{"compound": "Sc4In3N7", "space_group": "C2/m", "system": "-1% axial strain in the [010] direction", "method": "DFT (PBE)", "orientationally averaged effective hole mass (harmonic average) [m_0]": 0.477, "ΔE vs. the undeformed cell [meV/atom]": 0.910, "σ (uniaxial, tension positive) [GPa]": -2.438}
{"compound": "TaNbO5", "space_group": "Pm", "system": "-1.5% biaxial strain in the (001) plane", "method": "DFT (PBEsol)", "conduction-band effective mass [m_0]": 0.72}
{"compound": "ZnInGaTe4", "space_group": "C2", "system": "+3% (001) biaxial strain, out-of-plane dimension fixed", "method": "LAK", "calculated smallest direct gap [eV]": 1.313}
{"compound": "GeSnI4", "system": "two-dimensional (2D) nanosheet, biaxial in-plane strain ε = +1.5%", "method": "PBE+D3(BJ)", "remark": "doubtful", "orientationally averaged effective hole mass (harmonic average) [m_0]": 0.930}